Calculated properties

| Formula | Case | Method | Remark | dTS(Ru-C), breaking bond [Å] | TS imaginary mode frequency with a frozen slab (absolute value) [cm⁻¹] | net Bader charge of the adsorbate at the transition state [e] | ΔE_ZPE‡ for the forward reaction [eV] |
|---|---|---|---|---|---|---|---|
| Ru(acac)2(CO)₂* ⟶ Ru(acac)2(CO)* + CO* over Ru(10-15) at a precoverage of 5.9 O nm⁻² | 1.69 nm² cell, acac: acetylacetonate | rev-vdW-DF2 | the layer rearranges into a higher form than its reference, and a lower one may exist; the search may have missed a lower arrangement of the layer | 3.05 | 43 | -0.53 | -0.01 |